First-principles data

The metal atom (of those within 4 Å) whose 1s level changes most at interstitial H (charge +1) in amorphous multicomponent oxide with In, Ga and Zn cations in a mole ratio of 1:3:6 was studied in HSE06 ΔSCF on r2SCAN geometries (remark: not checked against measurements; a learned potential made the glass; without the cell's charged background, about 0.2 eV higher per unit of positive charge; some sites include a lasting rearrangement of the glass), where its mean shift in Ga 2p core-electron binding energy (ΔCEBE) across 6 sites where the atom is gallium, measured from that element's average in the defect-free film equals 0.21 eV, its lowest Ga 2p binding energy shift among 6 Ga sites with respect to the Ga average in the defect-free film equals 0.02 eV and its shift in Ga 2p core-electron binding energy (ΔCEBE) from the Ga average of the film without defects, maximum of 6 gallium sites equals 0.47 eV. Within r2SCAN ΔSCF, a Ga atom (neighbours O at 1.83, 1.89, 1.90 and 1.91 Å; H at 1.74 Å; nearest metal In at 2.90 Å; 1.74 Å from the defect) at interstitial H (charge -1; as H on metal; nearest metals Ga at 1.7 Å, In at 1.9 Å, In at 2.4 Å, Ga at 2.9 Å and Ga at 3.4 Å) in amorphous ternary oxide containing indium and gallium in a mole ratio of 1 to 2 (remark: not checked against measurements; a learned potential made the glass; usually not the lowest form at this charge; without the cell's charged background, about 0.2 eV higher per unit of positive charge) is found to have a core-electron binding energy shift ΔCEBE of Ga 2p from the Ga mean in the defect-free film of -0.46 eV. Within r2SCAN ΔSCF, a Ga atom (neighbours O at 1.85, 1.85 and 1.85 Å; H at 1.62 Å; nearest metal In at 2.98 Å; 1.62 Å from the defect) at an O vacancy holding one H (charge +1; as H on metal; the missing O was bonded to 2 Ga and 1 Zn; nearest metals Ga at 1.7 Å, Zn at 2.1 Å, Ga at 2.4 Å, Zn at 3.5 Å and Zn at 3.6 Å) in amorphous multicomponent oxide with In, Ga and Zn cations in a mole ratio of 1:1:2 (remark: not checked against measurements; a learned potential made the glass; without the cell's charged background, about 0.2 eV higher per unit of positive charge) is found to have a core-electron binding energy shift ΔCEBE of Ga 2p from the Ga mean in the defect-free film of 0.48 eV. A Ga atom (neighbours O at 1.84, 1.88 and 1.98 Å; H at 1.61 and 1.78 Å; nearest metal Ga at 3.06 Å; 1.58 Å from the defect) at an O vacancy holding two H (charge 0; as two H on metals; the missing O was bonded to 3 Ga; nearest metals Ga at 1.6 Å, Ga at 2.0 Å, Ga at 2.1 Å, Ga at 3.0 Å and Ga at 3.6 Å) in Ga$_2$O$_3$ with an amorphous structure was studied in LAK ΔSCF on r2SCAN geometries (remark: not checked against measurements; a learned potential made the glass), where its core-electron binding energy shift ΔCEBE of Ga 2p from the Ga mean in the defect-free film equals -0.16 eV. A Ga atom (bonded to 1 O at 1.89 Å and 3 N at 1.93 to 1.95 Å; bonded to the added O; 0.9 Å into the GaN from the interface at the Ga face (0001) of GaN) at a Ga dangling bond (backed by three N) with added OH (charge 0; 0.2 Å into the amorphous Al2SiO5 from the interface at the Ga face (0001) of GaN) in a stack of Al$_2$SiO$_5$ on (0001)-oriented GaN was studied in HSE06 ΔSCF (remark: atoms' shifts narrowly missed their lab check; one small model of the interface), where its Ga 2p core-level shift relative to the mean binding energy inside defect-free GaN equals 0.48 eV. Within HSE06 ΔSCF on r2SCAN geometries, a Ga atom (neighbours O at 1.82, 1.84, 1.84 and 1.88 Å; nearest metal Ga at 3.08 Å) in amorphous multicomponent oxide with In, Ga and Zn cations in a mole ratio of 3:1:1 (defect-free, melt-quenched sample 6) (remark: not checked against measurements; a learned potential made the glass) is found to have a core-electron binding energy shift ΔCEBE of Ga 2p from the Ga mean in the defect-free film of -0.25 eV. A Ga atom (neighbours O at 1.82, 1.84, 1.88 and 1.89 Å; nearest metal Zn at 3.11 Å; 2.24 Å from the defect) at interstitial H (charge +1; as a hydroxyl; nearest metals Ga at 2.2 Å, Zn at 2.4 Å, Zn at 2.4 Å, Zn at 2.5 Å and In at 2.7 Å) in a-InGaZnO$_4$ model prepared by cooling at 3 K/ps was studied in HSE06 ΔSCF on r2SCAN geometries (remark: not checked against measurements; a learned potential made the glass; without the cell's charged background, about 0.2 eV higher per unit of positive charge), where its core-electron binding energy shift ΔCEBE of Ga 2p from the Ga mean in the defect-free film equals 0.29 eV. A Ga atom (neighbours O at 1.83, 1.83, 1.84 and 1.85 Å; nearest metal Ga at 3.02 Å) in amorphous ternary oxide containing gallium and zinc in a mole ratio of 1 to 1 (defect-free, melt-quenched sample 5) was studied in HSE06 ΔSCF on r2SCAN geometries (remark: not checked against measurements; a learned potential made the glass), where its core-electron binding energy shift ΔCEBE of Ga 2p from the Ga mean in the defect-free film equals -0.27 eV.